We ran MACE-MPA-0 (machine-learned potential) on ordered Sn1.5Ge2.5C (#44) (+3% biaxial strain parallel to (001), zero out-of-plane strain) and found that its E(ε) − E(0) is 15.68 meV/atom and its avg. in-plane stress (+ = tension) is 3.631 GPa. When hollandite-type Ru4KO8 (+1% strain along [001], no Poisson relaxation) is calculated with PBEsol, the density of states N(E) averaged over approximately E_F ± 0.4 eV is 0.688 states/eV per atom.